Calculated properties

formula	symmetry	system	method	remark	maximum zone-center phonon frequency (no LO-TO splitting) [cm^-1]
MgZnO2	R-3m	-1.5% uniaxial strain along [11-20]	PBEsol	without LO-TO splitting	621
orthorhombic Hf₂Au₃Ga₃	Amm2	-	MACE-MPA-0 (machine-learned potential)	without LO-TO splitting	163
trigonal Al₃P₂As	P3m1	+0.75% biaxial strain in the (10-10) plane	GFN1-xTB (tight binding)	without LO-TO splitting	405
tetragonal Al₅P₃As₂	I4̄m2	-	GFN1-xTB (tight binding)	without LO-TO splitting	425